DFT results

We ran SevenNet-0 (machine-learned potential) on LiNiP2O7 [C2] ((100) biaxial strain, ε = +1.6%) and found that its V/N is 11.2 Å^3/atom.
When RuOS [Cmmm] is calculated with DFT-PBEsol, the V/N is 13.4 Å^3/atom.
When CoPtNi2 [P4mm] is calculated with EAM (force field), the V/N is 11.7 Å^3/atom.
We ran DFT-PBE on Pd3Ni4 [R-3m] (no spin) and found that its V/N is 12.9 Å^3/atom.